GaCu2Zr (Fm-3m, no. 225) | rev-vdW-DF2 | formation energy from the elements: -0.31 eV/atom